First-principles data

gaseous Mg(OH)(OtBu), name: (tert-butoxo)(hydroxo)magnesium by binary-encounter-Bethe (BEB) theory on Hartree-Fock orbitals with an ωB97M-V threshold (remark: not checked against measurements) -> electron-impact ionization rate constant (Maxwellian EEDF, T_e = 2 eV) 3.8e-16 m³/s, electron-impact ionization rate constant (Maxwellian EEDF, T_e = 3 eV) 3.1e-15 m³/s, electron-impact ionization rate constant (Maxwellian EEDF, T_e = 5 eV) 2.1e-14 m³/s, electron-impact ionization rate constant (Maxwellian EEDF, T_e = 10 eV) 1.1e-13 m³/s
amorphous In-Ga oxide (In:Ga = 1:1), O atom (bonded to 2 In and 2 Ga; 2.85 Å from the defect) at an O vacancy (charge +2; the missing O was bonded to 2 In and 1 Ga; nearest metals In at 2.2 Å, In at 2.4 Å, Ga at 2.8 Å, Ga at 3.1 Å and Ga at 3.4 Å) by r²SCAN (remark: not checked against measurements; a learned potential made the glass; includes a lasting rearrangement of the glass; without the cell's charged background, about 0.2 eV higher per unit of positive charge; with the core hole its sign may differ) -> initial-state oxygen 1s core-electron binding energy minus its mean value in the film without defects 0.11 eV, initial-state contribution to the O 1s binding energy shift, referenced to the same atom with no defect present -0.43 eV
aqueous conversion of [Mo(OH)3(H2O)3]⁺ (distorted octahedral, triplet) to [Mo(OH)3(H2O)2]⁺ (trigonal bipyramidal, triplet), balanced with H2O(l) by ωB97M-V/SMD//B3LYP-D4 with no outer waters (remark: not checked against measurements) -> standard-state Gibbs free energy change (25 °C) -0.7 kJ mol⁻¹
hydroxyl-covered (0001) face of alpha-Al2O3 bearing 15.3 bridged OH groups per square nanometre, Si atom (in Cl5Si2; bonded to 2 Cl and Si, and to 3 O of the surface) of the adsorbed product of the step O-H* + Si2Cl6 → O-Si(SiCl3)Cl2* + HCl (SiCl3 = trichlorosilyl), areal coverage of 0.73 per square nanometer by PBEsol ΔSCF on r2SCAN+rVV10 geometries (remark: not checked against measurements; the product may have lower forms) -> Si 2p3/2 core-level shift (CLS) from the line of Si with bonds to 3 Cl and to Si in gas-phase Si2Cl6 -2.89 eV
C at the Mo(110)/TiN(111) coincidence interface with N-terminated TiN, one impurity atom per 0.98 nm², near-coincidence match of 14:13 surface cells, in-plane rotation 0.8°, misfit accommodated by straining TiN 0.2% and -2.7% by PBEsol (remark: the same calculation in r2SCAN missed its lab check; an idealized interface, with no sites tried inside the TiN; the fracture surfaces are metastable) -> Rice-Wang strengthening energy per solute atom (positive = strengthening, negative = embrittling), solute remaining on the Mo surface -0.81 eV
the gas-phase dissociative ionization e⁻ + AlCl(NEtMe) → Al(NEtMe) + Cl⁺ + 2 e⁻ by PBE0-D3(BJ)//ωB97X-D3(BJ) (remark: not checked against measurements) -> thermodynamic threshold energy at 0 K 16.40 eV
gas-phase dissociative ionization e⁻ + InMe2(OiPr) → InMe(OiPr) + CH3⁺ + 2 e⁻ by ωB97M-V//ωB97X-D3(BJ) (remark: not checked against measurements) -> thermodynamic threshold energy at 0 K 12.41 eV
gas-phase electron-impact dissociative ionization e + CFI → CF⁺ + I + 2e by ωB97M-V//ωB97X-D3(BJ) -> thermodynamic threshold energy at 0 K 10.95 eV
N_Co defect 3.0 Å beneath the Co/Si-terminated (100) surface of CoSi, N moves off-site on relaxation by RPBE on rescaled rev-vdW-DF2 geometries (remark: the same calculation in rev-vdW-DF2 missed its lab check on pure metals; the clean slab may be magnetic) -> substitution energy of N for Co (N referenced to gas-phase NH3 minus 3/2 H2, Co to ferromagnetic bulk Co) 3.95 eV
4H-SiC (space group P63mc), interstitial C adjacent to a C-on-Si antisite, 4H polytype, charge +2, on the Si site with 4 C at 1.88 to 1.89 Å, atom: Si with 4 C at 1.87 to 2.03 Å, 3.1 Å from the defect by PBEsol ΔSCF on r2SCAN geometries (remark: such values missed their lab check; the frozen core may make Si's shifts 10 to 20% too large) -> Si 2p core-level shift relative to the same site in the perfect crystal 1.00 eV, Si 2p binding energy minus its site-averaged value in the defect-free lattice 0.98 eV
OH-covered a-HfO2 with 6.7 OH nm⁻², reaction O-H* + AlCl3 → O-AlCl2* + HCl (first ligand exchange), 1.19 nm² supercell by transition-state theory on ωB97M-V//r2SCAN+rVV10 (remark: r2SCAN+rVV10 missed its lab check on barriers; a higher saddle may lie on the way; a more strongly bound state lies off this path; one patch of a glass that a learned potential made; the products lie above the transition state) -> log10 k (s⁻¹) for barrier crossing from the adsorbed state, 100 °C 1.2, log10 k (s⁻¹) for barrier crossing from the adsorbed state, 200 °C 3.6, log10 k (s⁻¹) for barrier crossing from the adsorbed state, 300 °C 5.1, log10 k (s⁻¹) for barrier crossing from the adsorbed state, 400 °C 6.2
HfO2/SiO2 on Si(001), Si atom (bonded to 3 O at 1.62 to 1.67 Å and 1 Si at 2.51 Å; 1.4 Å from the defect's centre; 2.4 Å into the amorphous SiO2 from the Si/SiO2 interface at the channel's upper face) at an O vacancy (charge 0; 2.2 Å into the amorphous SiO2 from the Si/SiO2 interface at the channel's upper face) in a stack by HSE06 (remark: one small model of the interface) -> q_IAO(Si) in the ground state 1.38 e
amorphous phase of InGaZnO4 (3 K/ps quench), Ga atom (bonded to 4 O; 3.44 Å from the defect) at an O vacancy holding one H (charge -1; as H on metal; the missing O was bonded to 2 In and 1 Zn; nearest metals In at 1.8 Å, In at 1.8 Å, Zn at 2.0 Å, Ga at 3.0 Å and Ga at 3.4 Å) by r²SCAN (remark: such values missed their lab check; a learned potential made the glass; metals trap two of the electrons, and in HSE06 such forms are almost never as stable as charge +1) -> nuclear quadrupole coupling constant C_Q of ⁷¹Ga -19.1 MHz, η (EFG) 0.71
host O atom near the interface of a-SiO2 on a-InGaZnO4 (model 2), 2.9 Å into the amorphous SiO2 from interface 1, total charge +1, reaction: O-H → H on another O, sought towards the channel's middle by r2SCAN + harmonic transition-state theory (remark: one path at one site in one model; may include a change elsewhere in the stack; more than one step, with one saddle converged; only H's modes are counted, with one too many at the saddle; no tunnelling; not checked against measurements) -> k_H/k_D for the forward reaction at 125 °C 0.9, k_H/k_D for the forward reaction at 400 °C 0.9, reverse H/D kinetic isotope effect at 125 °C 1.1, reverse H/D kinetic isotope effect at 400 °C 1.1
lone cobalt atom on a free-standing one-layer GaS membrane with one missing S atom in the top face by rev-vdW-DF2 on r2SCAN+rVV10 geometries (remark: not checked against measurements; a trap on the path costs more to leave; from below, a trap on the path costs more to leave; leaving the opening costs more) -> energy barrier for penetration through the sheet from above, measured from the landing site 1.20 eV, crossing barrier from the lower face to the upper face, with the landed adatom as initial state 0.23 eV
reaction Ru(dmpd)2(g) + 14 HCOOH(g) → Ru(s) + 28 CO(g) + 25 H2(g), dmpd: 2,4-dimethylpentadienyl by RPBE//rev-vdW-DF2 (remark: this method missed its lab check, putting depositions too far uphill) -> ΔE_el for the reaction 29.98 eV, thermodynamic driving force as ΔG of reaction at 200 °C, each gas at 1 bar -1.56 eV, thermodynamic driving force as ΔG of reaction at 300 °C, each gas at 1 bar -6.80 eV, thermodynamic driving force as ΔG of reaction at 400 °C, each gas at 1 bar -12.07 eV
bare copper(111), reaction CHO2* + H2O → HCOOH + OH* at a full inhibitor layer of HCOOH (bound by HCOOH → CHO2* + ½ H2; 6.7 per nm²), 1.48 nm² supercell, gas pressure 10 Pa by transition-state theory on r2SCAN+rVV10 (remark: this method missed its lab check on layers' densities and losses) -> Arrhenius desorption energy E_des of the gaseous product, T = 250 °C 0.48 eV, lg(A/s⁻¹), desorption of the gaseous product, T = 250 °C 17.4, decadic logarithm of the rate constant for release of the gaseous product from the surface in s⁻¹ at 250 °C 12.7, decadic logarithm of the reaction probability per incident molecule at 250 °C -2.3
the gas-phase reaction Nb(iBu)F4 → NbF4 + iBu by CCSD(T)//PBE0-D3(BJ) (remark: not checked against measurements) -> bond-breaking enthalpy at 298 K 229.8 kJ mol⁻¹
gas-phase dissociation AsH2Me → AsH2 + CH3 by CCSD(T)//ωB97X-D3(BJ) (remark: not checked against measurements) -> bond dissociation energy at 0 K 2.62 eV
amorphous SiO2 film surface with an areal OH density of 4.1/nm², reaction O-H* + MoOF4 → O-MoOF3* + HF at a full inhibitor layer of bis(dimethylamino)dimethylsilane (bound by SiMe2(NMe2)2 + H* → SiC4H12N* + C2H7N; 2.1 per nm²), 1.45 nm² supercell, gas pressure 10 Pa by transition-state theory on optB88-vdW//r2SCAN+rVV10 (remark: not checked against measurements; one patch of a glass that a learned potential made; the slab has a lower form; with estimated vibrations) -> log10 of the net rate per site in s⁻¹ at 250 °C, ignoring competing reactions -2.4, log10 of the net rate per site in s⁻¹ at 400 °C, ignoring competing reactions -2.1, log10 of the net rate per site in s⁻¹ at 550 °C, ignoring competing reactions -1.8
aqueous reaction Si(NH2)2(OH)-NH2 + F⁻ (Si–N cleavage, SiN_x cluster model), 3 extra explicit H2O, [etchant] = 1 M, associative pathway by r2SCAN-D4/SMD//B3LYP-D4 (remark: this method missed its lab check) -> relative Gibbs energy of the post-reaction complex (25 °C, separated reactants as zero) -14.6 kJ mol⁻¹
gas-phase reaction Cu(acac)(CNMe) → Cu(acac) + CNMe, CNMe: methyl isocyanide, acac: acetylacetonato by PBE0-D3(BJ) -> initial-state Cu-C bond length for the ligand that is lost 1.789 Å, total bond order to the leaving ligand (Wiberg-Mayer analysis) 0.67, relaxed force constant of the bond that breaks 256 N/m, q_Bader(LG), reactant (LG = leaving group) 0.00 e, electronic dissociation energy to unrelaxed fragments 206 kJ mol⁻¹
aqueous cleavage of the Si-O bond of Si(OSi(OH)3)2F-OSi(OH)3 (a cluster model of SiO2) by HF with H3O⁺, 3 extra explicit H2O, [preassociated etchant] = 1 M, associative mechanism by PBE0-D3(BJ)/SMD//B3LYP-D4 (remark: this method missed its lab check; in ωB97M-V/SMD it lies below a neighboring minimum, so is no barrier from that side) -> ΔG_TS2 (Si-O breaking + H transfer, T = 25 °C, relative to the free reactants) 52.8 kJ mol⁻¹
gas-phase reaction Ti(MeCp)I3 → Ti(MeCp)I2 + I by CCSD(T)//PBE0-D3(BJ) -> bond-breaking enthalpy at 298 K 232.1 kJ mol⁻¹